Calculated properties

When CH₃CH₂O/Rh(111) with 1.9 EtCp nm⁻² preadsorbed (simulation cell of 1.57 nm² in the surface plane) is calculated with rev-vdW-DF2, the adsorbate net charge from Bader charge analysis is -0.45 e, the change in work function due to adsorption is -0.08 eV and the highest-frequency harmonic mode of the adsorbate is 3004 1/cm.